Computed values

According to r2SCAN+U, a (111)-oriented BO₃Ti surface [C2/c] (outermost layer O, subsurface TiBO) has a surface energy of 0.96 J/m2.
At the PBE0 level, Ge on Y's site next to interstitial H in cubic Y2O3 [Ia-3] (remark: some electrons of Ge_Y–H_i(-4) may be the host's own) shows a transition level above valence band (-2/-4) of 5.89 eV.
At the r²SCAN level, a (001)-oriented CuLaZn₂ surface [Cmcm] (outermost layer a half layer of Zn, subsurface LaCu) shows a work function of 3.30 eV.
At the r²SCAN level, a (201̄)-oriented B₂CFe₂Y₂ surface [C2/m] (outermost layer B, subsurface Fe) shows a moment within spheres of topmost atoms (Fe) of 1.44 μB.
According to r2SCAN with HSE06 band edges, a Cd-on-Ag antisite in AgCdCuSe₄Si [I4̄] has a transition level above valence band (+1/0) of 1.36 eV and a transition level below conduction band (+1/0) of 0.01 eV.
At the r²SCAN level, an isolated Cu impurity in Rh₄Si₅ [P2₁/m] (remark: it replaces Si) shows a heat of solution at saturation of 0.06 eV and a change of volume of -1.5 Å³ per solute atom.
According to r2SCAN with HSE06 band edges, a Tb-for-Zn substitution in ordered ZnSiSb₀.₅As₁.₅ [C2] (in the growth limit that most favours this defect) has a formation energy with Fermi level in mid gap of 2.44 eV.
At the r2SCAN on a learned potential's paths level, N vacancy hopping in HfN₂Sc [R3̄m] (path: the easiest that leads in all three directions) shows a migration barrier in all three directions of 4.68 eV.
According to r²SCAN, the (110) surface of CaNiSi2 [Cmcm] (ending in Ca over Si) has a surface energy of 1.13 J/m2.
According to HSE06, a Mg-for-Al substitution in Al₂F₂GeO₄ [Pnma] (remark: further charges may be stable) has a transition level above valence band (0/-1) of 0.96 eV and a transition level below conduction band (0/-1) of 5.51 eV.
According to r2SCAN with HSE06 band edges, a Li-for-Zn substitution in GaNOZn [Pca2₁] (remark: further charges may be stable) has a zero phonon line (electron capture at charge 0) of 1.78 eV, a relaxation energy (electron capture at charge 0) of 0.72 eV, a mean phonon energy (electron capture at charge 0) of 54 meV, a lower bound on the Huang Rhys factor (electron capture at charge 0) of 13.2, a classical barrier to nonradiative capture (electron capture at charge 0) of 0.39 eV and an emission peak if radiative (electron capture at charge 0) of 1.06 eV.
At the HSE06 level, a Sc-on-Sr antisite in S₄Sc₂Sr [Pnma] (remark: further charges may be stable) shows a transition level above valence band (+1/0) of 1.99 eV and a transition level below conduction band (+1/0) of 0.34 eV.